First-principles data

Q: What does r2SCAN give for Na3Cr2ZrS6 in C2/m?
A: The zz component of the Cr electric-field-gradient tensor in its principal axis system is 2.93 ×10²¹ V/m², the EFG asymmetry parameter η at the Cr site is 0.12, the magnitude of e²qQ/h at the Cr site is 10.6 MHz, the highest ν_NQR(Cr) is 5.33 MHz, the zz component of the Zr electric-field-gradient tensor in its principal axis system is -3.66 ×10²¹ V/m² and the EFG asymmetry parameter η at the Zr site is 0.15.

Task: estimate the r2SCAN+U result for Sr2HfMoO6 in P21/c.
Answer: largest on-site spin moment (sphere-integrated) 1.10 μ_B and energy change from the most favourable altermagnetic order to the most favourable competing order -20 meV per magnetic atom